DFT results

germanium selenide, nanosheet, at an in-plane biaxial strain of +0.75% by DFT-LDA => EA 4.6 eV
Ga6Te3Se2S, nanosheet by DFT-LDA (remark: doubtful) => EA 4.0 eV